Calculated properties

Al2NP (R3m) by PET-OMat-S (machine-learned potential) -> elastic modulus C44 44.98 GPa, ν_H 0.303, Vickers hardness predicted by an empirical model 7.445 GPa, longitudinal acoustic velocity (polycrystalline average) 8.041 km s⁻¹, shear sound speed (polycrystalline) 4.277 km s⁻¹, Debye temperature from elastic constants 573.9 K
TaZr3CN3 (Pmm2) by AM05 (remark: doubtful: the k-mesh, or the interpolation on it, may be too coarse) -> average DOS within approximately ±0.2 eV of the Fermi level 0.319 states/eV per atom
B1 indium phosphide, -0.75% [111] uniaxial strain by GFN1-xTB (tight binding) -> strain-induced change in total energy 0.251 meV atom⁻¹, applied uniaxial stress (σ > 0 for tension) -0.571 GPa
NaInTe2 (C2) by DD-r2SCANH -> theoretical smallest valence-to-conduction band gap at the same k-point 1.664 eV
In2GaPSb2 (P3m1), using the In2GaAsSb2 cell parameters by DFT (PBEsol) -> softest optical mode frequency at q = 0 (negative if unstable) 25.71 cm⁻¹
Ga5AlP4As2 (P3m1) by hybrid DFT (HSE06) -> softest optical mode frequency at q = 0 (negative if unstable) 45.33 cm⁻¹
CaBiAsO6 (P312), (11-20)-plane biaxial strain: +1% by DFT (r2SCAN) -> V/N 13.3 Å3/atom
LaCu2Al3 (P6/mmm) by DFT (PBEsol) -> V/N 17.3 Å3/atom
SrTa2SO5 (Cm) by DFT (r2SCAN) -> static dielectric constant κ 17.7
NbGa (Cmcm) by hybrid DFT (HSE06) -> average DOS within approximately ±0.2 eV of the Fermi level 0.192 states/eV per atom, ⟨v_F⟩ 5.006 10⁵ m/s
Zr2InZn6 (P6/mmm) by PET-OMAD-S (machine-learned potential) -> polycrystalline shear modulus in the Voigt-Reuss-Hill approximation 36.07 GPa, VRH Young's modulus 95.05 GPa, elastic modulus C11 157.5 GPa, elastic modulus C12 59.58 GPa, elastic modulus C13 71.69 GPa, elastic modulus C33 89.64 GPa
rhombohedral perovskite lanthanum gallate, uniaxial strain ∥ [1-100]: +3.6%, transverse dimensions constant by DFT (PBEsol) -> strain-induced change in total energy 13.40 meV atom⁻¹, applied uniaxial stress (σ > 0 for tension) 9.731 GPa